Crystal, Space group, System, Method, Remark, Result
"bare, unpassivated (100) TiN", -, "Ga atom (in C2H6Ga; bonded to 2 C, and to N and Ti of the surface) of the adsorbed product of the step GaMe3 → GaMe2* + Me*, adsorption density 0.86 nm⁻²", r²SCAN on r²SCAN+rVV10 geometries, the program warned about the relaxation's electronic state; the product may have lower forms, ground-state Bader charge of Ga 0.68 e; q_Bader(Ga) with the core hole (hole charge included) 0.81 e; Bader electrons gained by the adsorbate upon core-hole creation (overestimates the charge transfer) 0.78
amorphous Ti35Al15N50 with one added Ga atom, -, "inserted into the largest voids, then relaxed, average over sites", r2SCAN meta-GGA, a learned potential made the glass, Bader charge of Ga at the saddle point of the lowest-barrier hop 0.29 e; Bader volume of Ga at the saddle point of the lowest-barrier hop 15.8 Å^3; Ga magnetic moment at the saddle point of the easiest hop 0 μ_B; distance from Ga to its nearest atom at the easiest hop's saddle 2.02 angstrom
monoclinic Ga2O3, -, "Hg incorporated on the Ga sublattice, charge -1, on the Ga site with 6 O at 1.94 to 2.07 Å, atom: Ga with 6 O at 1.90 to 2.06 Å, 3.1 Å from the defect", r2SCAN meta-GGA, -, ground-state Bader charge of Ga 2.00 e; Ga Bader charge variation ΔQ with respect to the perfect lattice 0.00 e
amorphous Al3O3N with one added Ga atom, -, "defect charge +2, energetically preferred site of each cell, arithmetic mean over cells", r2SCAN meta-GGA, a learned potential made the glass, net Bader charge of Ga 1.27 e; total magnetic moment 1 μ_B
zinc-blende GaP, F-43m, "N on P's site next to S on P's site, charge +1", r2SCAN meta-GGA, -, Bader effective charge of an individual Ga atom at a distance of 1.3 Å from the defect center 1.04 e; mean Bader charge on 2 Ga atoms at 2.8 Å from the defect centre 0.97 e; mean Bader charge on 2 Ga atoms at 3.1 Å from the defect centre 0.86 e; mean Bader charge on 2 P atoms at 3.2 Å from the defect centre -0.80 e; mean Bader charge on 2 P atoms at 3.3 Å from the defect centre -0.80 e; Bader effective charge of an individual Ga atom at a distance of 3.8 Å from the defect center 0.96 e
Ta4N5, I4/m, interstitial Ga diffusion, r2SCAN meta-GGA, -, "Bader charge of Ga in the lowest-energy configuration 1.72 e; m_Ga, lowest-energy state 0 μ_B; relaxation volume in the lowest-energy state 6.0 Å^3; shortest Ga–N interatomic distance in the most stable configuration 2.08 angstrom"
MoN, Pnma, Ga on Mo's site, r2SCAN meta-GGA, -, Ga Bader charge 1.66 e; μ(Ga) 0 μ_B; Ω_rel -0.5 Å^3; minimum Ga-N distance 2.08 angstrom
bare GaN(10-10), -, "surface Ga atom (bonded to 3 N, and to O of the adsorbate; 0.1 Å below the adsorbate-free surface's top heavy atom) beside intact adsorbed hexafluoroacetylacetone (enol), coverage 1.01 per nm²", r²SCAN on r²SCAN+rVV10 geometries, "at best metastable, as a reacted form is lower", ground-state Bader charge of Ga 1.68 e; q_Bader(Ga) with the core hole (hole charge included) 2.01 e